First-principles data

At the DFT-LDA level, Y-substituted polar orthorhombic Hf0.5Zr0.5O2 with Y on 6.25% of cation sites and 1.56% of the O sites vacant to compensate it ((111) epitaxial film, biaxial strain of +2%, alloy modelled by one Hf15Zr15Y2O63 SQS, spatially uniform switching by oxygen transit through the metal planes, via Pbcm) (remark: the same calculation in r2SCAN+rVV10 missed its lab check; real films switch at far lower fields) shows an intrinsic Ec from the steepest slope of the path (forward) of 20.0 MV/cm and an Ec (intrinsic, max. path slope, backward) of 18.5 MV/cm.
According to HISS, an O vacancy near the interface of Si4O5N2 on Si(001) (0.3 Å into the amorphous Si4O5N2 from interface 1, total charge 0, reaction: Si-Si + H2O → Si-OH + H-Si) (remark: one path at one site in one model; an end point may not be fully relaxed; more than one step, with one saddle converged; the path dips below its end; not checked against measurements) has an activation energy of the reverse reaction of 1.09 eV.
At the HSE06//r2SCAN+rVV10 level, the reaction Cl(surface) + 1/2 F2(g) → F(surface) + 1/2 Cl2(g) on Si(111) with top-site Cl termination (one Cl per top Si atom) and 2.6 F per nm² substituted for Cl (in-plane supercell area: 1.15 nm2) (remark: r2SCAN+rVV10 missed its lab check on metals) shows an avg. reaction energy, zero to current coverage of -2.16 eV.
According to ωB97M-V//ωB97X-D3(BJ), the O⁻ + Ga(OH)⁺ ion-pair channel of gas-phase GaO(OH) under electron impact (remark: not checked against measurements; unsure, as CCSD(T) disagrees) has a 0 K thermochemical limit for the reaction of 11.19 eV.
According to LAK on r2SCAN geometries, an O atom (bonded to 1 In, 1 Ga and 2 Zn; 3.26 Å from the defect) at an O vacancy (charge 0; the missing O was bonded to 2 In and 2 Zn; nearest metals Zn at 1.6 Å, In at 1.9 Å, In at 2.2 Å, Zn at 2.4 Å and In at 3.5 Å) in amorphous phase of In-Ga-Zn-O with 2:1:1 cation stoichiometry (remark: such values missed their lab check; a learned potential made the glass) has a nuclear quadrupole coupling constant C_Q of ¹⁷O of -1.35 MHz.
At the r2SCAN-D4//PBE0-D3(BJ) level, the gas-phase reaction CH3CH(OH)CH2NCH2 → CH3CHCHNCH2 + H2O (remark: the same calculation in ωB97M-V missed its lab check on main-group barriers) shows an enthalpy of activation at 298 K for a single step of 231.9 kJ mol⁻¹.
At the optB88-vdW//rev-vdW-DF2 level, scission of surface-bound CH3CO into surface-bound CH3 and CO on Ru(0001) predosed with O to 13.8 atoms/nm² (periodic surface cell of 1.02 square nanometres) (remark: not checked against measurements) shows a reaction energy with each species adsorbed separately of 0.54 eV.
According to binary-encounter-Bethe (BEB) theory on Hartree-Fock orbitals with an ωB97M-V threshold, gaseous Hacac (name: acetylacetone (enol)) (remark: not checked against measurements) has a 10 eV total electron ionisation (EI) cross-section of 0.145 Å², a 12 eV total electron ionisation (EI) cross-section of 0.491 Å², a 15 eV total electron ionisation (EI) cross-section of 1.18 Å², a 20 eV total electron ionisation (EI) cross-section of 3.64 Å², a 30 eV total electron ionisation (EI) cross-section of 8.05 Å² and a 50 eV total electron ionisation (EI) cross-section of 12.3 Å².